Computed values

formula	space group	method	result
Mg2Ni3Ga	R-3m	DFT-r2SCAN	a-axis resistivity at 300 K 17 μΩ-cm; ρ (I ∥ c) at 300 K 6.8 μΩ-cm
NbV2C2	R-3m	DFT-r2SCAN	a-axis resistivity at 300 K 18 μΩ-cm; ρ (I ∥ c) at 300 K 16 μΩ-cm
RuSn$_{2}$	I4/mcm	DFT-r2SCAN	a-axis resistivity at 300 K 16 μΩ-cm; ρ (I ∥ c) at 300 K 31 μΩ-cm
Ag$_{2}$Au$_{3}$	I4/mmm	DFT-r2SCAN	a-axis resistivity at 300 K 2.8 μΩ-cm; ρ (I ∥ c) at 300 K 4.2 μΩ-cm
EuCu4P3	P4/mmm	DFT-PBEsol	a-axis resistivity at 300 K 16 μΩ-cm; ρ (I ∥ c) at 300 K 17 μΩ-cm
Pt$_{2}$Ta	Cmcm	DFT-r2SCAN	a-axis resistivity at 300 K 27 μΩ-cm; electrical resistivity along the b axis at 300 K 22 μΩ-cm; ρ (I ∥ c) at 300 K 20 μΩ-cm
Cu$_{2}$Si$_{2}$Th	I4/mmm	PBEsol + spin-orbit coupling	a-axis resistivity at 300 K 20 μΩ-cm; ρ (I ∥ c) at 300 K 30 μΩ-cm
Ag$_{8}$CaZn$_{4}$	I4/mmm	DFT-r2SCAN	a-axis resistivity at 300 K 8.6 μΩ-cm; ρ (I ∥ c) at 300 K 7.9 μΩ-cm
NiSiTh	I4$_{1}$md	PBEsol + spin-orbit coupling	a-axis resistivity at 300 K 84 μΩ-cm; ρ (I ∥ c) at 300 K 120 μΩ-cm
HfN$_{4}$Ti$_{3}$	Cmmm	PBEsol + spin-orbit coupling	a-axis resistivity at 300 K 18 μΩ-cm; electrical resistivity along the b axis at 300 K 17 μΩ-cm; ρ (I ∥ c) at 300 K 18 μΩ-cm
1H-AlCaSi	-	DFT-r2SCAN	a-axis resistivity at 300 K 36 μΩ-cm; ρ (I ∥ c) at 300 K 110 μΩ-cm
In$_{2}$N$_{3}$Ti$_{5}$	R-3m	DFT-r2SCAN	a-axis resistivity at 300 K 54 μΩ-cm; ρ (I ∥ c) at 300 K 73 μΩ-cm
Ga$_{2}$MgSc$_{2}$	P4/mbm	DFT-r2SCAN	a-axis resistivity at 300 K 50 μΩ-cm; ρ (I ∥ c) at 300 K 30 μΩ-cm
TiS (titanium monosulfide)	P6$_{3}$/mmc	DFT-r2SCAN	a-axis resistivity at 300 K 54 μΩ-cm; ρ (I ∥ c) at 300 K 46 μΩ-cm
YCu2Ge2	I4/mmm	DFT-r2SCAN	a-axis resistivity at 300 K 13 μΩ-cm; ρ (I ∥ c) at 300 K 15 μΩ-cm
Al$_{2}$Pt$_{5}$Y	I4/mmm	DFT-r2SCAN	a-axis resistivity at 300 K 11 μΩ-cm; ρ (I ∥ c) at 300 K 9.4 μΩ-cm